Computed values

rhombohedral GaAlNAs (R3m)
functional: PBE
lattice constant a: 3.622 Å
lattice constant c: 18.10 Å
density: 4.498 g/cm³
mean distance to the nearest neighbour: 2.078 Å
mean distance from As to its 4 nearest neighbours: 2.396 Å

trigonal ordered Si0.5Ge0.5 (P3m1)
functional: PBEsol
lattice constant a: 3.913 Å
lattice constant c: 6.461 Å